DFT results

the gas-phase oxidative addition Rh(C2H4)(acac) + H2S → RhH(C2H4)(acac)(SH), acac: acetylacetonate / ωB97X-D3(BJ) / S-H distance (broken bond, in the product): 2.68 Å / S-H Mayer bond order (broken bond, in the product): 0.04 / Rh-S distance (new bond in the product): 2.26 Å / Rh-S Mayer bond order (new bond in the product): 1.06 / Rh-H distance (new bond in the product): 1.49 Å / Rh-H Mayer bond order (new bond in the product): 0.92